Simulation summary

Crystal & Space group & System & Functional & Lattice thermal conductivity along the a axis within a single 100 nm grain [W m-1 K-1] & κL ∥ b (within one 100 nm grain) [W m-1 K-1] & Lattice thermal conductivity κL of an individual 100 nm crystallite along the c axis [W m-1 K-1] \\
\hline
CdO & P6₃mc & temperature: 300 K & r2SCAN meta-GGA & 7.6 & 7.6 & 6.7 \\
CoSF & P2/m & at 300 K & r2SCAN meta-GGA & 5.0 & 10 & 3.5 \\
PbFe2(AsO4)2(OH)2 & C2/m & at 300 K & r²SCAN+U & 1.7 & 1.9 & 1.4 \\
Cu₆Fe₂SnS₈ & P4̄m2 & temperature: 300 K & r2SCAN meta-GGA & 2.0 & 2.0 & 2.1 \\
MgHgCd₂Se₄ & I4̄2m & temperature: 300 K & r²SCAN+rVV10 & 0.95 & 0.95 & 0.77 \\
KAgNpS₃ & Cmcm & temperature: 300 K & r2SCAN meta-GGA & 2.0 & 0.43 & 1.7 \\
Y₂FeRuO₇ & Imma & temperature: 300 K & r²SCAN+U & 2.3 & 2.2 & 2.1 \\
6H-CdI₂ & P3̄m1 & temperature: 300 K & r²SCAN+rVV10 & 1.1 & 1.1 & 0.28 \\